- rock salt Al0.67Sc0.33N with Ti on 2.08% of the cation sites and C on 2.08% of the anion sites, stress-free, one quasi-random Al31Sc16TiCN47 cell: r2SCAN+rVV10 (remark: the same calculation in HSE06 missed its lab check) calculated band gap Eg (counting any defect levels) 1.28 eV
- a regular O atom near the interface of amorphous HfO2 on amorphous InGaZn4O7, 2.7 Å into the amorphous InGaZn4O7 from interface 1, total charge +1, reaction: O-H → H on another O, sought towards the channel's middle: HISS (remark: one path at one site in one model; not checked against measurements) ΔE‡ (forward) 0.44 eV, reverse barrier 0.39 eV, reaction energy, ΔE 0.05 eV
- the aqueous cleavage of the Si-O bond of Si(OH)F2-OSiH3 (a cluster model of SiO2) by OH⁻, 3 further explicit waters, etchant at 1 mol/L, associative path: r2SCAN-D4/SMD//B3LYP-D4 (remark: this method missed its lab check) Gibbs free energy of the reactant complex relative to the separated reactants at 25 °C -39.1 kJ mol⁻¹, Gibbs energy change at 25 °C on going from the separated reactants to transition state 1 (Si-O formation accompanied by 2 H transfers) 11.7 kJ mol⁻¹, ΔG of the adduct intermediate with respect to the separate reactants at 25 °C -54.6 kJ mol⁻¹, G(TS2) − G(separated reactants) for the Si–O bond-breaking step at 25 °C -3.9 kJ mol⁻¹, ΔGPC relative to isolated reactants (T = 25 °C) -47.5 kJ mol⁻¹
- the reaction Ir(acac)(CO)2* → Ir(CH3C(O)CC(CH3)O)(CO)2* + H* on Ir(111), acac: acetylacetonate: optB88-vdW//rev-vdW-DF2 (remark: this method puts whole depositions too far uphill) reaction energy relative to isolated adsorbed species, without coadsorbate interactions -0.03 eV
- low-density amorphous InGaZnO4 (5.24 g/cm³), O atom (bonded to 2 In, 1 Ga and 1 Zn; 3.21 Å from the defect) at interstitial H (charge -1; as a hydroxyl; nearest metals Zn at 2.6 Å, In at 2.7 Å, In at 2.7 Å, Ga at 3.0 Å and Ga at 3.3 Å): HSE06 on r2SCAN geometries (remark: such values missed their lab check; a learned potential made the glass; metals trap two of the electrons, and in HSE06 such forms are almost never as stable as charge +1; includes a lasting rearrangement of the glass) ¹⁷O quadrupole coupling constant (C_Q) 4.02 MHz
- H atom transfer from adsorbed SiHN(CH3)2 to the Si-terminated CoSi2(111) surface, leaving SiN(CH3)2*: optB88-vdW//rev-vdW-DF2 (remark: the same calculation in rev-vdW-DF2 missed its lab check) intrinsic activation energy of the surface step, from the adsorbed reactant 0.69 eV
- Li2AuGe (F-43m), relaxed using the r2SCAN functional: LAK Fermi velocity averaged over the Fermi surface 10.8 ×10⁵ m/s
- pair of neutral Ne and Ir atoms in vacuum, lowest state found, E(AB) − E(A) − E(B): scalar-relativistic ωB97M-V (remark: not checked against measurements) E_int at R = 0.25 Å 7369.4 eV, E_int at R = 0.3 Å 4713.9 eV, E_int at R = 0.35 Å 3146.6 eV, E_int at R = 0.4 Å 2187.8 eV, E_int at R = 0.45 Å 1565.9 eV, E_int at R = 0.5 Å 1138.5 eV
- amorphous mixed oxide of indium, gallium and zinc in the atomic proportions 2:2:1, O atom (bonded to 1 In, 1 Ga and 2 Zn; 3.36 Å from the defect) at interstitial H (charge +1; as a hydroxyl; nearest metals Ga at 2.3 Å, Ga at 2.3 Å, Zn at 2.4 Å, Zn at 2.5 Å and In at 2.6 Å): HSE06 on r2SCAN geometries (remark: such values missed their lab check; a learned potential made the glass; includes a lasting rearrangement of the glass) ¹⁷O quadrupole coupling constant (C_Q) -3.71 MHz
- amorphous mixed oxide of indium, gallium and zinc in the atomic proportions 2:1:1, In atom (bonded to 4 O; to 5 O without the defect; 2.65 Å from the defect) at an O vacancy holding two H (charge 0; as two H on metals; the missing O was bonded to 4 In; nearest metals In at 1.9 Å, In at 2.4 Å, In at 2.6 Å, In at 3.5 Å and In at 3.6 Å): r2SCAN meta-GGA (remark: not checked against measurements; a learned potential made the glass; includes a lasting rearrangement of the glass; with the core hole its sign may differ) In 1s BE shift (initial state only) vs. mean In BE of the defect-free film 0.56 eV, initial-state In 1s core-level binding energy shift relative to the same atom in the defect-free structure 0.34 eV
- gaseous RhCl(OH), name: chloro(hydroxo)rhodium: ωB97M-V//ωB97X-D3(BJ) (remark: not checked against measurements) vertical ionisation energy (VIE) 10.04 eV, adiabatic ionisation energy 9.80 eV, VEA 2.45 eV, adiabatic electron affinity 2.62 eV, negative-ion vertical detachment energy 2.80 eV
- Ti-substituted Pca2₁ HfO2, 6.25% of cation sites, (111) layer biaxially strained by -1%, one Hf30Ti2O64 quasirandom cell, no configurational averaging: r2SCAN meta-GGA (remark: not checked against measurements) mean static k value at fixed strain 22.8, film k value (static, out-of-plane, fixed strain) 23.7, mean high-frequency relative permittivity 4.85, low-frequency dielectric constant along [100], the long axis, at constant strain 20.3, clamped static relative permittivity along b 24.9, static relative permittivity εr along the polar c-axis at constant strain 23.2